First-principles data

Sn₃Nb [P4₂/mnm] was studied in GGA-PBEsol, where its mean atomic volume equals 25.0 Å3/atom.
Within r²SCAN, Tc3Co [P63/mmc] (remark: the magnetic order is undecided) is found to have a max. atomic moment of 0.92 μB, a magnetic polarization J of 0.13 T, an absolute spin polarisation at the Fermi level of 44 % and an energy change from FM to the most stable non-FM ordering of 1 meV per magnetic atom.
Within HSE, K2Ba2Te3 [I213] is found to have a theoretical E_gap of 2.98 eV.
Within r²SCAN+rVV10, W₇Sc₂ [I4/mmm] is found to have a mean atomic volume of 17.4 Å3/atom.
bismuth(III) oxide (Bi₂O₃) [Ia3̄] was studied in r²SCAN, where its formation energy equals -1.17 eV per atom. When Bi2O3 (monoclinic, P21/c) is measured, the formation enthalpy is -574 kJ/mol (298 K).
Within r²SCAN, triiron nitride (Fe₃N) [C222₁] is found to have a K_0 of 171 GPa. When Fe3N (ε, P6322) is measured, the bulk modulus is 172 GPa.
The (100) surface of LiMg4CoF12 [P21] was studied in r²SCAN, where its ΔE_ads(CO) with the XC functional of this run equals -0.55 eV and its CO bond distance in the adsorbed state equals 1.119 Å.
Sc₃SiTe₂ [C2/m] was studied in r²SCAN, where its volumetric mass density equals 4.84 g cm⁻³, its E_hull (compound itself excluded from the hull) equals 3 meV per atom, its atomization energy per atom equals 4.75 eV per atom and its density of states at the Fermi level equals 0.43 per eV per atom.
LiPa2TaO8 [P2] was studied in r²SCAN, where its volumetric mass density equals 8.91 g cm⁻³ and its atomization energy per atom equals 7.20 eV per atom.
Within r²SCAN+rVV10, a (401̄) slab of ordered Ga₀.₅Al₀.₅Te [Cm] (remark: perhaps lowered by a distortion) is found to have an E_surf of 0.34 J/m2.
Within r²SCAN+rVV10, AgCdZnTe3 [C2/m] is found to have a formation energy of -0.27 eV per atom.
Hᵢ in BiNb₆Te [P4mm] was studied in r²SCAN (remark: in a cell of 16 atoms), where its binding energy of an extra hydrogen atom to the host lattice equals 0.57 eV and its volume change on inserting one H atom equals 3.0 Å^3.
Al₁₃WZr₂₈C₁₄ [P6̄] was studied in r²SCAN, where its volumetric mass density equals 5.59 g cm⁻³, its atomization energy per atom equals 6.42 eV per atom and its density of states at the Fermi level equals 0.34 per eV per atom.
Ir₄Pt₂BaTlCsB₇N₇Te₁₂ [P3] was studied in r²SCAN+rVV10, where its sliding energy barrier equals 0.52 meV/Å².
HgCd2F6 [Immm] was studied in a fit to the RPA's screening (on r²SCAN's bands), where its screening wavenumber equals 1.46 Å⁻¹.
Within r²SCAN, cobalt(II) telluride (CoTe) [R3m] is found to have a mean atomic volume of 19.2 Å3/atom.
Within HSE, ordered Mg₀.₆Zn₀.₄O [I4/mmm] is found to have a theoretical min. direct gap of 4.94 eV.
Sn₃Pb₇Au₃Pt₇Zr₄Sc₃Th₃ [R3m] was studied in HSE06 with spin-orbit coupling, where its theoretical E_gap equals 0.13 eV.
Within r²SCAN, PdMn₂ [Immm] is found to have a volumetric mass density of 8.12 g cm⁻³, an atomization energy per atom of 3.87 eV per atom and a density of states at the Fermi level of 0.591 per eV per atom.
La₂PbS₄ [Fd3̄m] was studied in r²SCAN, where its mean atomic volume equals 31.8 Å3/atom.
Within r²SCAN, the (113) surface of Na2Pd9Hg [P4/mmm] is found to have a workfunction of 4.17 eV.
Within r²SCAN, IrB₂H [P2/c] is found to have a formation energy of 0.01 eV per atom.
Within r²SCAN, a (0001) slab of PtYAs [P6₃/mmc] is found to have a workfunction of 2.20 eV.
Within r²SCAN, a (105) slab of Fe₂YSi₂ [I4/mmm] is found to have a workfunction of 3.70 eV.